formula & space group & functional & calculated band gap [eV] \\
\hline
double perovskite Ca2ZnWO6 & - & HSE06 & 4.7 \\
Mg3Cd2In6 & P-1 & r2SCAN+rVV10 & 0.0 \\